{"compound": "Mo₃W₂V₃(1 0 0) slab", "space_group": "Immm", "system": "t_film = 6.1 Å", "method": "DFT-PBEsol", "E_vac − EF [eV]": 4.17}
{"compound": "Pd₃TiSr₂As₄", "space_group": "P4̄m2", "system": "neutral titanium on the palladium site (5-fold site), supercell of 40 atoms", "method": "DFT-HSE06", "near-Fermi-level density of states (DOS, window half-width ≈ 0.4 eV) [states/eV per atom]": 0.367}
{"compound": "Mo₂SSe₂Te", "space_group": "P3m1", "system": "substitutional chlorine on the selenium site (site 1 of 2), x_Cl = 25%", "method": "MS2", "M_tot per cell [μ_B]": 1, "largest atomic spin magnetic moment [μ_B]": 0.810}
{"compound": "BiZn₂Y₅", "space_group": "I4/mcm", "system": "substitutional zirconium on the yttrium site (14-fold site), substituted fraction x = 1/20", "method": "DFT-r2SCAN", "substitution energy E_sub [eV]": 0.82}
{"compound": "GaY₈Te₄S₃", "space_group": "R3̄m", "system": "neutral nitrogen interstitial, supercell of 32 atoms", "method": "DFT-r2SCAN", "near-Fermi-level density of states (DOS, window half-width ≈ 0.4 eV) [states/eV per atom]": 0.358}
{"compound": "HfTiAu10Zn8", "space_group": "I4/mmm", "method": "DFT-r2SCAN", "remark": "doubtful: the k-mesh, or the interpolation on it, may be too coarse", "lattice parameter a [Å]": 4.415, "c-axis lattice parameter [Å]": 33.14}
{"compound": "Nb₆Mg₃O₁₁", "space_group": "P3̄m1", "system": "substitutional selenium on the magnesium site (6-fold site), substituted fraction x = 1/6", "method": "DFT-HSE06", "remark": "doubtful: a hybrid seldom loses a moment, so this one has probably kept a false state from its start", "calculated max. energy gap near EF [eV]": 1.262, "calculated E_gap (HOMO-LUMO) [eV]": 0.000, "M_tot per cell [μ_B]": 0.000, "largest atomic spin magnetic moment [μ_B]": 0.000}
{"compound": "Sr3GeO", "space_group": "Pnma", "system": "(100) surface, 10.6 Å film", "method": "DFT-HSE06", "average nearest-neighbor distance ⟨dNN⟩ [Å]": 2.636, "extent of the slab's atomic coordinates along the surface normal [Å]": 9.723, "minimum interatomic distance [Å]": 2.435}
{"compound": "PbBeMgGeP₄", "space_group": "I4̄", "method": "DFT-PBEsol", "bulk elastic modulus [GPa]": 69}
{"compound": "AlScN₂", "space_group": "Pm", "system": "neutral aluminum vacancy defect (site 3 of 4), supercell of 32 atoms", "method": "OFR2", "remark": "doubtful: the cell, or its vacuum, may be too small for this result", "M_tot per cell [μ_B]": 1, "largest atomic spin magnetic moment [μ_B]": 0.286}
{"compound": "ZrY₂P₃", "space_group": "I4/mmm", "method": "PET-OMat-S (machine-learned potential)", "V/N [Å3/atom]": 21.1}
{"compound": "Cu₂GeS₃", "space_group": "Fdd2", "system": "substitutional phosphorus on the sulfur site (site 1 of 3), substituted fraction x = 1/12", "method": "DFT-HSE06", "remark": "doubtful: it includes the strain energy of another functional's geometry", "substitution energy E_sub [eV]": 1.59}
{"compound": "M-type LuTaO4", "space_group": "C2/c", "method": "DD-r2SCANH+SOC", "calculated max. energy gap near EF [eV]": 6.646, "calculated E_gap (HOMO-LUMO) [eV]": 6.646}
{"compound": "Rh₄SrSi₃", "space_group": "P4/mmm", "system": "neutral silicon on the rhodium site, supercell of 32 atoms", "method": "DFT-PBEsol", "near-Fermi-level density of states (DOS, window half-width ≈ 0.4 eV) [states/eV per atom]": 0.376}
{"compound": "Zn₄SSeTe₂", "space_group": "R3m", "system": "neutral tellurium vacancy defect (site 2 of 2), 32 atoms per supercell, pure elements as reference", "method": "vdW-DF3-opt1", "remark": "doubtful: it includes the strain energy of another functional's geometry", "formation enthalpy [eV]": 3.08}
{"compound": "YbZnPb", "system": "(10-10) film, about 8 Å thick, with Cd for the outermost Zn", "method": "DFT-PBEsol", "remark": "doubtful", "near-Fermi-level density of states (DOS, window half-width ≈ 0.2 eV) [states/eV per atom]": 2.521}
{"compound": "YIrO4", "space_group": "P21/c", "method": "DFT-PBEsol", "remark": "without LO-TO splitting", "highest-frequency Γ mode without LO–TO splitting [cm-1]": 710}
{"compound": "Rh₃V", "space_group": "Pm3̄m", "system": "substitutional cobalt on the vanadium site, substituted fraction x = 1/8", "method": "DFT-PBEsol", "near-Fermi-level density of states (DOS, window half-width ≈ 0.4 eV) [states/eV per atom]": 0.851, "degree of spin polarisation around EF [%]": -4.74, "M_tot per cell [μ_B]": 3.663, "largest atomic spin magnetic moment [μ_B]": 2.053}
{"compound": "LiH₂OCl", "space_group": "Pmma", "system": "substitutional nitrogen on the oxygen site, substituted fraction x = 1/8", "method": "DFT-r2SCAN", "M_tot per cell [μ_B]": 1}
{"compound": "V₃SrO₈(1 1 0) slab", "space_group": "C2/m", "system": "t_film = 9.3 Å", "method": "DFT-HSE06", "remark": "doubtful: it includes the strain energy of another functional's geometry", "γ_surf [J m-2]": 0.94}
{"compound": "Al₂GaInSb₄", "space_group": "P4̄2m", "system": "neutral native antimony interstitial, 32 atoms per supercell, pure elements as reference", "method": "r2SCAN+SOC", "remark": "doubtful: it includes the strain energy of another functional's geometry", "formation enthalpy [eV]": 0.92}
{"compound": "SnIn₂AgSr", "space_group": "I4mm", "system": "neutral native silver interstitial, supercell of 25 atoms", "method": "DFT-r2SCAN", "near-Fermi-level density of states (DOS, window half-width ≈ 0.4 eV) [states/eV per atom]": 0.248}
{"compound": "Sn₂La₅O₁₂", "space_group": "C2/m", "system": "neutral oxygen vacancy defect (site 3 of 4), 38 atoms per supercell, pure elements as reference", "method": "DFT-r2SCAN", "remark": "doubtful: it includes the strain energy of another functional's geometry", "formation enthalpy [eV]": -0.09}
{"compound": "VOCl", "space_group": "Pmmn", "system": "two-dimensional structure, 2-layer", "method": "LDA+U", "largest atomic spin magnetic moment [μ_B]": 1.856}